Computed values

We ran HSE12s on GaSi5 (P-6m2) (on the lattice of GaAl5) and found that its calculated energy band gap is 0.0 eV.
When Rb2TlI3 (No. 71) (+1.5% (001) biaxial strain, out-of-plane dimension fixed) is calculated with GW (G₀W₀@HSE06), the calculated energy band gap is 5.6 eV.
We ran DFT-HSE06 on ScBiS2 (No. 15) (-2.4% axial strain in the [010] direction) and found that its calculated energy band gap is 0.0 eV.
When ZrAl3 (No. 166) is calculated with HSEsol, the calculated energy band gap is 0.0 eV. Experiment gives ZrAl3 (tetragonal, I4/mmm) a band gap of 0 eV (a metal, no gap).
We ran OFR2 on Hf2CS (No. 166) and found that its calculated energy band gap is 0.0 eV.
We ran DFT-r2SCAN on ordered AlSb0.75As0.25 (No. 166) (at 1.5 gigapascals) and found that its calculated energy band gap is 0.0 eV.
When SbGa2Al3As6 (No. 156) is calculated with SOGGA, the calculated energy band gap is 0.0 eV.
When FeGaSi (No. 216) (lattice fixed to that of FeGaGe) is calculated with HSEsol, the calculated energy band gap is 0.0 eV.
We ran HISS on LaPd4Zn (No. 65) (-4.5% (100) biaxial strain, out-of-plane dimension fixed) and found that its calculated energy band gap is 0.0 eV.
When Ta2PtAl3 (No. 156) is calculated with r2SCAN+SOC, the calculated energy band gap is 0.0 eV.
We ran ωB97X on Ge6SeS5 (No. 8) and found that its calculated energy band gap is 3.6 eV.
When CaSbO2Cl (P21/m) (+2% biaxial strain in the (001) plane, other dimensions held) is calculated with DFT-HSE06, the calculated energy band gap is 4.4 eV.
When Sc4TiVNi6 (No. 12) (at 15 gigapascals) is calculated with DFT-r2SCAN, the calculated energy band gap is 0.0 eV.
When eta-Ti3N2 (No. 166) (at 20 gigapascals) is calculated with HSE12, the calculated energy band gap is 0.0 eV.
When Na2AsPS4 (No. 1) is calculated with DFT-HSE06, the calculated energy band gap is 2.4 eV.
We ran WC on ordered Ni5Si0.5Ge0.5 (No. 2) and found that its calculated energy band gap is 0.0 eV.
We ran HSEsol on MgCdSTe (P3m1) and found that its calculated energy band gap is 1.5 eV.
When InGa4AlAs6 (P3m1) is calculated with B3LYP, the calculated energy band gap is 1.3 eV.
We ran DD-RSH-CAM on MgNaAgSnS4 (No. 82) (+1.6% axial strain in the [001] direction) and found that its calculated energy band gap is 3.3 eV.
We ran DD-PBE0 on alpha-RbN3 (I4/mcm) and found that its calculated energy band gap is 7.6 eV.
We ran DFT-HSE06 on NbW3Mo2C3 (P3m1) and found that its calculated energy band gap is 0.0 eV.
We ran DD-r2SCANH on ordered SnS1.5Te0.25Se0.25 (No. 156) and found that its calculated energy band gap is 1.6 eV.
We ran vdW-DF3-opt1 on GaAl2PAs2 (I-4m2) (-1% uniaxial strain along [001]) and found that its calculated energy band gap is 1.4 eV.
When Cs2NaAuO (P4/mmm) is calculated with DFT-HSE06, the calculated energy band gap is 1.7 eV.
We ran B3LYP on ordered K0.5Na0.5MgSi2O5F (No. 12) and found that its calculated energy band gap is 7.3 eV.
When ordered In0.75Al0.25Sb (No. 115) is calculated with WC, the calculated energy band gap is 0.0 eV.
When GaBr2I (No. 194) is calculated with DFT-HSE06, the calculated energy band gap is 1.8 eV.
We ran LMBJ on Mg2ZnO3 (Immm) (+1.2% shear strain between [010] and [100]) and found that its calculated energy band gap is 4.9 eV.
When ordered In0.2Al0.8Sb0.4P0.6 (No. 8) is calculated with DSH, the calculated energy band gap is 1.7 eV.
When LiSe3S5 (No. 1) is calculated with PBEsol+D3(BJ)+SOC, the calculated energy band gap is 0.0 eV.
We ran DFT-HSE06 on BaMnSb (No. 129) (remark: not the ground state) and found that its calculated energy band gap is 0.0 eV.
We ran vdW-DF2 on PdSnSe4 (C2/m) (remark: doubtful: the gap is so narrow that the bands may be crossed or inverted) and found that its calculated energy band gap is 0.0 eV.